First-principles data

r²SCAN+rVV10 run on CaMn₂Sb₂ [P-3m1] finished: K/G = 1.74, longitudinal wave velocity = 4.12 km s⁻¹, S-wave velocity VS = 2.35 km s⁻¹, average elastic wave velocity vm = 2.61 km s⁻¹, θ_Debye = 263 K, minimum lattice thermal conductivity κ_min = 0.56 W/m·K
r²SCAN run on TlGd(SeO₄)₂ [P-3m1] finished: opposite-spin valence band edge below the VBM = 0.00 eV, absolute difference between majority- and minority-spin CBM energies = 0.14 eV
HSE06 run on Ba₆OSe₃S₂ [C2/m] finished: computed energy band gap = 2.77 eV
r²SCAN run on Ca₅CuGa₄ [P4/mmm] finished: interband imaginary permittivity ε″ at 3 eV = 7.5, interband imaginary permittivity ε″ at 5 eV = 4.0
r²SCAN run on SrPd₂Sn₂ [P2₁/m] finished: mean Bader effective charge QB of Sr = 1.43 e, mean Bader effective charge QB of Pd = -0.88 e, mean Bader effective charge QB of Sn = 0.17 e
r²SCAN+rVV10 shifted to the HSE06 gap run on Mn₃Si₂Te₆ [P-31c] finished: ordinary-ray index of refraction at a wavelength of 589 nm = 4.04, c-axis refractive index at 589 nm = 3.61
r²SCAN run on otavite (CdCO3) [R-3c] finished: elastic constant C11 = 193 GPa, elastic constant C12 = 100 GPa, elastic constant C13 = 81.2 GPa, elastic constant C33 = 107 GPa, elastic constant C44 = 36.1 GPa, elastic constant C14 = 15.4 GPa
r²SCAN+U run on CaLa₉Cr₅Ti₅O₃₀ [P1] finished: hole effective mass along the a axis = 2.3 m₀, hole effective mass at 14° from the normal to the ac plane = 42 m₀
r²SCAN run on MgNi5As3 [Cmcm] finished: Ni 3d projected DOS at the Fermi level (states/eV per Ni atom) = 0.54, As 4s projected DOS at the Fermi level (states/eV per As atom) = 0.041, As 4p projected DOS at the Fermi level (states/eV per As atom) = 0.34
r²SCAN run on ScPd₂Zn [I4/mmm] finished: width of the hyperbolic region = 0.00 eV, mean imaginary dielectric constant ε₂ due to interband transitions at wavelengths of 800 to 2500 nm = 26
r²SCAN run on Sr₃LaAu₄ [Im-3m] finished: reflectance at a wavelength of 450 nm = 10 %, reflectance at a wavelength of 550 nm = 59 %, reflectance at a wavelength of 633 nm = 76 %, reflectance at a wavelength of 650 nm = 76 %
r²SCAN run on Ag4Zn3Al [P4/mmm] finished: unscreened Drude plasma energy = 8.18 eV, lowest principal unscreened plasma frequency = 7.81 eV, lowest-energy plasmon = 10.53 eV, Q_LSP (−ε′/ε″) at 633 nm = 0.68, solar absorptance of an opaque sample = 22 %, VLT (10 nm film) = 22 %
r²SCAN+U run on TlNiMo₂O₈ [P-3m1] finished: average electron effective mass = 5.90 m₀
r²SCAN run on InHfSbO₆ [P-31c] finished: average volume of indium atoms by Bader partitioning = 12.1 Å³, average volume of hafnium atoms by Bader partitioning = 9.9 Å³, average volume of antimony atoms by Bader partitioning = 8.9 Å³, average volume of oxygen atoms by Bader partitioning = 13.4 Å³
r²SCAN+U shifted to the HSE06 gap run on BiNiPaO₆ [P312] finished: static refractive index n(0) = 2.20, high-frequency dielectric constant ε∞ = 4.85, real refractive index (589 nm) = 2.29, long-wavelength Δn = 0.035, birefringence at 589 nm = 0.040, constringence = 19
r²SCAN run on CaSc₃S₄ [Cmmm] (remark: metallic, and in good metals electrons carry most of the heat) finished: K/G = 1.59, longitudinal wave velocity = 7.14 km s⁻¹, S-wave velocity VS = 4.17 km s⁻¹, average elastic wave velocity vm = 4.63 km s⁻¹, θ_Debye = 519 K, minimum lattice thermal conductivity κ_min = 1.2 W/m·K
r²SCAN run on Mg5Cu4Ag [P4/mmm] finished: reflectance trough wavelength = 690 nm, reflectance at the dip minimum = 69 %
r²SCAN run on MgNi₇Sb₂ [I4/mmm] finished: modulus of the antimony nuclear quadrupole coupling e²Qq/h = 125 MHz, maximum antimony nuclear quadrupole resonance (NQR) frequency = 37.4 MHz
r²SCAN run on HoFe₂Si₂ [I4/mmm] finished: lightness in the CIE L*a*b* color space = 73, CIE a* = -1, CIELAB b* (+ yellow, − blue) = 7, C* value in CIELAB color space = 7
r²SCAN+rVV10 run on CsVH2Cl8 [C2/m] finished: computed energy band gap = 0.98 eV
r²SCAN run on LaAgZn₂Al [Imm2] finished: volume-specific absorption cross-section σ_abs/V of a small sphere in H₂O (400–700 nm) = 25 μm²/μm³, volume-specific absorption cross-section σ_abs/V of a small sphere in H₂O (700–1350 nm) = 5.2 μm²/μm³
r²SCAN run on Y3Rh2Si3 [Cmcm] finished: V/N = 19.1 Å^3/atom
r²SCAN+rVV10 shifted to the HSE06 gap run on Cu₂SnCl₆ [R3] finished: computed excess of the optical onset over the energy gap = 0.11 eV, photon energy at which the direct absorption coefficient reaches 10 μm⁻¹ = 2.61 eV, direct absorption coefficient at 589 nm = 0.00 per μm, ideal PCE at 0.5 μm absorber thickness (direct transitions only) = 16.2 %
r²SCAN+U run on Li2MgMn3O8 [P4332] finished: convex hull distance ΔE_hull = 0.0 meV/atom, density ρ = 4.02 g/cc